Calculated properties

r²SCAN+rVV10 predicts that Hg2Br3F (space group C2/m) has a bulk modulus of 10 GPa.
r2SCAN meta-GGA gives Zr2AsPS2 (space group Imm2) a bulk modulus of 114 GPa.